Calculated properties

At the DFT-HSE06 level, Pd<sub>Si</sub> in dimagnesium silicate in No. 36 (25% Pd doping) shows a calculated widest band gap in the vicinity of the Fermi level of 2.935 eV and a calculated HOMO-LUMO energy gap ΔE<sub>HL</sub> of 2.935 eV. Experimentally, undoped Mg2SiO4 (forsterite, Pnma) has a band gap of 7.8 eV.

At the HISS level, Ga substituting for Zn in Cs2ZnPo2 in C2/c (1 in 6) shows a calculated widest band gap in the vicinity of the Fermi level of 1.312 eV, a calculated HOMO-LUMO energy gap ΔE<sub>HL</sub> of 0.580 eV, a total spin moment per cell of 1 Bohr magnetons and a highest spin moment of any atom of 0.177 Bohr magnetons.

According to r2SCANh, N substituting for S in Ba3Cr2S6 in R-3c (1 in 24) (remark: not the ground state) has a calculated widest band gap in the vicinity of the Fermi level of 1.439 eV, a calculated HOMO-LUMO energy gap ΔE<sub>HL</sub> of 1.439 eV, a total spin moment per cell of 23 Bohr magnetons and a highest spin moment of any atom of 3.702 Bohr magnetons.

At the B3PW91 level, Sn<sub>Zn</sub> in orthorhombic zinc silicon nitride in No. 33 (substitution level 1/8) (remark: doubtful) shows a calculated widest band gap in the vicinity of the Fermi level of 2.615 eV.